compound	space group	case	functional	remark	μ_p in the photodiode [cm²/Vs]
Ag2ZnGeTe4	I-4	wavelength: 1150, thickness: 1500, diameter: 30, bias: 3, gap: HSE06, bands: hse06, hole mobility: 120	a device simulation on DFT inputs	with an input set by hand	120.0